* Ca3Rh6Si5 (Pmmn, orthorhombic): DFT (r2SCAN) mean Bader basin volume (Ca) 12.7 Å³, mean Bader basin volume (Rh) 20.6 Å³, mean Bader basin volume (Si) 15.4 Å³
* C15H20BrNO3 (P2_1, monoclinic): r2SCAN+rVV10 mean Bader basin volume (C) 9.4 Å³, mean Bader basin volume (H) 5.9 Å³, mean Bader basin volume (O) 15.9 Å³, mean Bader basin volume (N) 12.4 Å³, mean Bader basin volume (Br) 33.8 Å³
* MgAl (Cmcm, orthorhombic): DFT (r2SCAN) mean Bader basin volume (Mg) 7.5 Å³, mean Bader basin volume (Al) 31.1 Å³
* HfNb2Ga2 (P4/mbm): DFT (r2SCAN) mean Bader basin volume (Hf) 16.3 Å³, mean Bader basin volume (Nb) 17.5 Å³, mean Bader basin volume (Ga) 17.9 Å³
* Li2MnInS4 (P2/m, monoclinic): DFT (r2SCAN) mean Bader basin volume (Li) 3.7 Å³, mean Bader basin volume (Mn) 10.4 Å³, mean Bader basin volume (In) 14.2 Å³, mean Bader basin volume (S) 27.2 Å³
* Y3Pd3Cu (Imm2, orthorhombic): DFT (r2SCAN) mean Bader basin volume (Y) 16.1 Å³, mean Bader basin volume (Pd) 27.0 Å³, mean Bader basin volume (Cu) 19.0 Å³
* BaAuIn2Sn (I4mm, tetragonal): DFT (r2SCAN) mean Bader basin volume (Ba) 28.4 Å³, mean Bader basin volume (Au) 29.7 Å³, mean Bader basin volume (In) 25.2 Å³, mean Bader basin volume (Sn) 32.0 Å³
* La3Ni3Ru (C2/m, monoclinic): DFT (r2SCAN) mean Bader basin volume (La) 23.5 Å³, mean Bader basin volume (Ni) 19.8 Å³, mean Bader basin volume (Ru) 22.9 Å³
* SrSn4 (Imma, orthorhombic): DFT (r2SCAN) mean Bader basin volume (Sr) 20.2 Å³, mean Bader basin volume (Sn) 31.2 Å³
* CuSnSbSe3 (P2_1/m, monoclinic): r2SCAN+rVV10 mean Bader basin volume (Cu) 13.0 Å³, mean Bader basin volume (Sn) 23.6 Å³, mean Bader basin volume (Sb) 22.0 Å³, mean Bader basin volume (Se) 29.4 Å³
* Ba8MgAu4 (C2/m): DFT (r2SCAN) mean Bader basin volume (Ba) 40.2 Å³, mean Bader basin volume (Mg) 69.8 Å³, mean Bader basin volume (Au) 45.3 Å³
* Ba3Ti2VO9 (C2/m, monoclinic): r2SCAN+U mean Bader basin volume (Ba) 20.2 Å³, mean Bader basin volume (Ti) 7.0 Å³, mean Bader basin volume (V) 7.1 Å³, mean Bader basin volume (O) 12.1 Å³
* Ca3Rh2In3 (P-62m, hexagonal): DFT (r2SCAN) mean Bader basin volume (Ca) 14.5 Å³, mean Bader basin volume (Rh) 29.0 Å³, mean Bader basin volume (In) 31.1 Å³
* La8NiIr5 (I-4): DFT (r2SCAN) mean Bader basin volume (La) 22.6 Å³, mean Bader basin volume (Ni) 25.8 Å³, mean Bader basin volume (Ir) 31.1 Å³
* C12H10CdN2O8 (P2/c): r2SCAN+rVV10 mean Bader basin volume (N) 8.9 Å³, mean Bader basin volume (H) 3.9 Å³, mean Bader basin volume (Cd) 16.5 Å³, mean Bader basin volume (C) 8.6 Å³, mean Bader basin volume (O) 17.0 Å³
* Ag2MgGaF7 (Imma): DFT (r2SCAN) mean Bader basin volume (Ag) 19.4 Å³, mean Bader basin volume (Mg) 4.4 Å³, mean Bader basin volume (Ga) 6.4 Å³, mean Bader basin volume (F) 13.2 Å³